Formula & Case & Functional & Remark & Spin-up minus spin-down electron count in the atom's Voronoi cell [electrons] \\
\hline
hafnon (hafnium(IV) silicate) & vacant Si site, charge -3, spin 1/2, about Cs symmetry, nucleus: Hf with 8 O at 2.05 to 2.26 Å, 2.05 Å from the atom with the most spin & r²SCAN on HSE06 geometries & this charge is never the stable one & -0.005 \\